Computed values

SeZn, ruthenium-on-zinc substitution by DD-RSH-CAM (remark: less sure for a partly filled d or f shell) => trap level E_t − E_v (2+/+) 0.44 eV, trap depth E_c − E_t (2+/+) 2.64 eV, trap level E_t − E_v (+/0) 0.80 eV, trap depth E_c − E_t (+/0) 2.28 eV, trap level E_t − E_v (0/−) 2.13 eV, trap depth E_c − E_t (0/−) 0.95 eV